Crystal	Symmetry	System	Method	Remark	Result
monoclinic CdC₅ONH₅Cl₂	C2/c	mobile electrons	HSE06 with spin–orbit coupling	-	thermopower S with 1e+18 carriers/cm³ at 600 K -734 μV K⁻¹; thermopower S with 1e+19 carriers/cm³ at 600 K -535 μV K⁻¹; thermopower S with 1e+20 carriers/cm³ at 600 K -336 μV K⁻¹; thermopower S with 1e+21 carriers/cm³ at 600 K -132 μV K⁻¹
tetragonal Cd₂OSe	I-42d	mobile holes (h⁺)	HSE06 with spin–orbit coupling	-	thermopower S with 1e+18 carriers/cm³ at 600 K 688 μV K⁻¹; thermopower S with 1e+19 carriers/cm³ at 600 K 494 μV K⁻¹; thermopower S with 1e+20 carriers/cm³ at 600 K 301 μV K⁻¹; thermopower S with 1e+21 carriers/cm³ at 600 K 138 μV K⁻¹
orthorhombic calcium tellurate	Pbcn	mobile holes (h⁺)	r²SCAN with spin–orbit coupling	The holes are so heavy that they may hop rather than move in bands, which the calculation assumes	thermopower S with 1e+18 carriers/cm³ at 600 K 807 μV K⁻¹; thermopower S with 1e+19 carriers/cm³ at 600 K 608 μV K⁻¹; thermopower S with 1e+20 carriers/cm³ at 600 K 410 μV K⁻¹; thermopower S with 1e+21 carriers/cm³ at 600 K 218 μV K⁻¹
monoclinic PtCr₂O₈ (platinum chromium oxide)	C2/m	mobile holes (h⁺)	HSE06 with spin–orbit coupling	-	thermopower S with 1e+18 carriers/cm³ at 600 K 758 μV K⁻¹; thermopower S with 1e+19 carriers/cm³ at 600 K 559 μV K⁻¹; thermopower S with 1e+20 carriers/cm³ at 600 K 361 μV K⁻¹; thermopower S with 1e+21 carriers/cm³ at 600 K 163 μV K⁻¹
cubic PbTe₂ (lead telluride)	Pa-3	mobile electrons	r²SCAN with spin–orbit coupling	The undoped crystal's own electrons and holes change the coefficient by 10 μV/K or more up to 10¹⁹ per cm³ at 300 K, up to 10²⁰ at 600 K and up to 10²¹ at 900 K, and the second set's often at heavier doping and lower temperature too. Those values, of which some even have their sign reversed, hang on the gap, and on giving electrons and holes the same relaxation time. r2SCAN can close a real gap. HSE06 gives these bands no gap	thermopower S with 1e+18 carriers/cm³ at 600 K 26 μV K⁻¹; thermopower S with 1e+19 carriers/cm³ at 600 K -8 μV K⁻¹; thermopower S with 1e+20 carriers/cm³ at 600 K -196 μV K⁻¹; thermopower S with 1e+21 carriers/cm³ at 600 K -113 μV K⁻¹
cubic perovskite strontium stannate	-	mobile holes (h⁺)	HSE06 with spin–orbit coupling	-	thermopower S with 1e+18 carriers/cm³ at 600 K 796 μV K⁻¹; thermopower S with 1e+19 carriers/cm³ at 600 K 598 μV K⁻¹; thermopower S with 1e+20 carriers/cm³ at 600 K 400 μV K⁻¹; thermopower S with 1e+21 carriers/cm³ at 600 K 206 μV K⁻¹
monoclinic K₃AlO₃ (potassium aluminum oxide)	C2/m	mobile electrons	HSE06 with spin–orbit coupling	-	thermopower S with 1e+18 carriers/cm³ at 600 K -482 μV K⁻¹; thermopower S with 1e+19 carriers/cm³ at 600 K -286 μV K⁻¹; thermopower S with 1e+20 carriers/cm³ at 600 K -115 μV K⁻¹
orthorhombic silver nitrate	-	mobile electrons	r²SCAN with spin–orbit coupling	-	thermopower S with 1e+18 carriers/cm³ at 600 K -655 μV K⁻¹; thermopower S with 1e+19 carriers/cm³ at 600 K -458 μV K⁻¹; thermopower S with 1e+20 carriers/cm³ at 600 K -266 μV K⁻¹; thermopower S with 1e+21 carriers/cm³ at 600 K -113 μV K⁻¹
Li5Pt2H9	I4/mcm	holes	r²SCAN with spin–orbit coupling	The undoped crystal's own electrons and holes change the coefficient by 10 μV/K or more up to 10¹⁹ per cm³ at 300 K, up to 10²⁰ at 600 K and up to 10²⁰ at 900 K, and the second set's often at heavier doping and lower temperature too. Those values, of which some even have their sign reversed, hang on the gap, and on giving electrons and holes the same relaxation time. r2SCAN usually makes a gap too narrow. HSE06 gives these bands a gap of 0.78 eV	thermopower S with 1e+18 carriers/cm³ at 600 K -108 μV K⁻¹; thermopower S with 1e+19 carriers/cm³ at 600 K -16 μV K⁻¹; thermopower S with 1e+20 carriers/cm³ at 600 K 218 μV K⁻¹; thermopower S with 1e+21 carriers/cm³ at 600 K 72 μV K⁻¹
hexagonal SnNb₃S₆ (tin niobium sulfide)	P6₃/mcm	mobile holes (h⁺)	HSE06 with spin–orbit coupling	-	thermopower S with 1e+18 carriers/cm³ at 600 K 21 μV K⁻¹; thermopower S with 1e+19 carriers/cm³ at 600 K 21 μV K⁻¹; thermopower S with 1e+20 carriers/cm³ at 600 K 20 μV K⁻¹; thermopower S with 1e+21 carriers/cm³ at 600 K 17 μV K⁻¹
TiSn2O6	P42/mnm	holes	HSE06 with spin–orbit coupling	-	thermopower S with 1e+18 carriers/cm³ at 600 K 639 μV K⁻¹; thermopower S with 1e+19 carriers/cm³ at 600 K 441 μV K⁻¹; thermopower S with 1e+20 carriers/cm³ at 600 K 248 μV K⁻¹; thermopower S with 1e+21 carriers/cm³ at 600 K 88 μV K⁻¹
orthorhombic DySBr	Pmmn	mobile holes (h⁺)	r²SCAN with spin–orbit coupling	-	thermopower S with 1e+18 carriers/cm³ at 600 K 595 μV K⁻¹; thermopower S with 1e+19 carriers/cm³ at 600 K 398 μV K⁻¹; thermopower S with 1e+20 carriers/cm³ at 600 K 210 μV K⁻¹; thermopower S with 1e+21 carriers/cm³ at 600 K 94 μV K⁻¹